{"formula": "SnSiO4", "sg": "Cmmm, No. 65", "case": "+2% uniaxial strain along [001]", "xc": "DFT-PBEsol", "energy relative to the unstrained cell [meV/atom]": 4.333, "uniaxial stress, positive in tension [GPa]": 6.963}
{"formula": "AgPS", "sg": "Pnma, No. 62", "case": "+2.4% biaxial strain in the (001) plane, other dimensions held", "xc": "DFT-HSE06", "theoretical smallest direct gap [eV]": 0.914, "energy relative to the unstrained cell [meV/atom]": 8.636, "mean in-plane stress, positive in tension [GPa]": 2.554}
{"formula": "Zn2Cd3SSe4", "sg": "Imm2", "case": "+1.5% biaxial strain in the (001) plane, other dimensions held", "xc": "DFT-r2SCAN", "lowest optical phonon at the zone centre (negative if imaginary) [cm⁻¹]": 39.93}
{"formula": "Mg3Zn2Te5", "sg": "I-4m2, No. 119", "xc": "DFT-PBEsol", "remark": "without LO-TO splitting", "highest zone-center phonon frequency [cm-1]": 294}
{"formula": "Hf2ZrTi3N6", "sg": "C2/m, No. 12", "xc": "DFT-PBEsol", "lowest optical phonon at the zone centre (negative if imaginary) [cm⁻¹]": 101.0}
{"formula": "Ca2HgCuP2", "sg": "P-6m2, No. 187", "xc": "DFT-HSE06", "lowest optical phonon at the zone centre (negative if imaginary) [cm⁻¹]": -150.2}
{"formula": "Pt4NiPd3Si4", "sg": "I-42m", "xc": "PET-OMat-S (machine-learned potential)", "remark": "without LO-TO splitting", "highest zone-center phonon frequency [cm-1]": 449}
{"formula": "CaScCu2Ga2", "sg": "P-3m1, No. 164", "xc": "DFT (LDA)", "volume [Å³/atom]": 17.3}